First-principles data

orthorhombic InS4Ta2 (space group Imm2) / r²SCAN (remark: metallic, and in good metals electrons carry most of the heat) / ratio of bulk to shear moduli (K/G): 1.82 / longitudinal sound velocity: 3.81 km/s / shear wave velocity: 2.15 km/s / mean sound speed: 2.39 km/s / characteristic Debye temperature Θ: 253 K / theoretical minimum κL: 0.57 W/(m K)
trigonal CaCl9Mn2Rb3 (space group P-3m1) / r2SCAN+U+rVV10 / mean atomic volume: 27.0 Å³/atom
orthorhombic B4Rh8Zn5 (space group Cmmm) / r²SCAN / average imaginary part of the interband relative permittivity (800–2500 nm): 27
cubic Ba2O6RhSc (space group Fm-3m) / r²SCAN / interband imaginary permittivity ε″ at 3 eV: 1.1 / interband imaginary permittivity ε″ at 5 eV: 4.2
La6Ir2TeSe3 (space group C2/m) / r2SCAN+rVV10 / Re(ε) at 633 nm: 6.7 / Im(ε) at 633 nm: 3.2
Cs3InPu2Br9 (space group C2/m) / HSE06 / calculated energy gap for one spin direction: 3.71 eV
hexagonal CaMg14Ti (space group P-6m2) / r²SCAN / electronic DOS at the Fermi energy: 0.52 per eV per atom
Tl9GdTe6 (space group I4/m) / r2SCAN+rVV10 shifted to the HSE06 gap / calculated E_onset − Eg: 0.68 eV / optical absorption edge at 10 μm⁻¹ (direct transitions only): 1.66 eV / direct absorption coefficient at 589 nm: 41 per μm / ideal solar cell efficiency η (thickness L = 0.5 μm, direct absorption): 13.7 %
cubic NY3Zn (space group Pm-3m) / r²SCAN / mean Y Bader volume: 17.9 Å3 / mean Zn Bader volume: 38.9 Å3 / mean N Bader volume: 15.6 Å3
triclinic Br10CoEr6 (space group P-1) / HSE06 (remark: 4f levels left out) / calculated Eg^dir: 0.71 eV
ScAg2Sn (space group Pmmn) / r²SCAN / mean atomic volume: 20.1 Å³/atom
orthorhombic AgPt5Zn6 (space group Cmmm) / r²SCAN / lightness (L*): 80 / a*: 1 / color parameter b*: 9 / colour coordinate C* (CIELAB): 9
orthorhombic PTaV (space group Pnma) / r²SCAN / electric field gradient Vzz at Ta: -4.88 ×10²¹ V/m² / asymmetry parameter of the electric field gradient at Ta: 0.81 / magnitude of the Ta quadrupole coupling constant: 374 MHz / max. NQR freq. (Ta): 74.6 MHz / electric field gradient Vzz at V: -2.13 ×10²¹ V/m² / asymmetry parameter of the electric field gradient at V: 0.49
monoclinic AlLaS4Sr (space group P21/m) / r²SCAN / distance to the convex hull: 28 meV/atom / cohesive energy Ec: 5.10 eV per atom / theoretical density: 3.66 g/cm^3
NbCrMnAl (space group F-43m) / r²SCAN / small-sphere absorption in water over the 400–700 nm range: 7.7 μm²/μm³ / small-sphere absorption in water over the 700–1350 nm range: 2.6 μm²/μm³
monoclinic K5NpO5 (space group C2) / r2SCAN shifted to the HSE06 gap / principal refractive index at 589 nm (9° from a): 1.78 / refractive index at 589 nm nearly normal to the ab plane: 1.82 / refractive index n along [010] at λ = 589 nm: 1.94
tetragonal Ag4Cu3 (space group I4mm) / r²SCAN / mean net atomic charge of Cu from Bader analysis: 0.07 e / mean net atomic charge of Ag from Bader analysis: -0.05 e
hexagonal Ga2PdRhTi2 (space group P-6m2) / r²SCAN / mean atomic volume: 14.7 Å³/atom
La2PdAgSb4 (space group P-4m2) / r2SCAN+rVV10 / mean net atomic charge of La from Bader analysis: 1.51 e / mean net atomic charge of Pd from Bader analysis: -0.56 e / mean net atomic charge of Ag from Bader analysis: -0.20 e / mean net atomic charge of Sb from Bader analysis: -0.56 e
rhombohedral H6PtPu (space group R-3m) / r²SCAN / Pu 6d partial density of states at the Fermi level per eV per Pu atom: 0.13 / Pu 5f partial density of states at the Fermi level per eV per Pu atom: 1.59 / Pt 5d partial density of states at the Fermi level per eV per Pt atom: 0.077 / H 1s partial density of states at the Fermi level per eV per H atom: 0.015
Y4SnTeSe2 (space group P2/m), 119Sn Mössbauer spectrum / r2SCAN+rVV10 / Sn Mössbauer isomer shift with respect to CaSnO3 or SnO2: 1.85 mm/s / nuclear quadrupole splitting of Sn: 0.02 mm/s / electric field gradient Vzz at Sn: -0.29 ×10²¹ V/m² / asymmetry parameter of the electric field gradient at Sn: 0.58
trigonal AlHf2Pd4Zn (space group P-3m1) / r²SCAN / width of the hyperbolic region: 0.00 eV / average imaginary part of the interband relative permittivity (800–2500 nm): 28
tetragonal AuGa2LaNi (space group P4/nmm) / r²SCAN / gold 5d occupation number per atom: 9.6 / mean energy of the filled gold 5d states measured from the Fermi level: -4.87 eV / gallium 4s occupation number per atom: 1.2 / mean energy of the filled gallium 4s states measured from the Fermi level: -6.39 eV / gallium 4p occupation number per atom: 2.3 / mean energy of the filled gallium 4p states measured from the Fermi level: -2.71 eV
tetragonal CaFe4Ge6 (space group I-42m) / r²SCAN / net spin moment: 0.00 Bohr magnetons per atom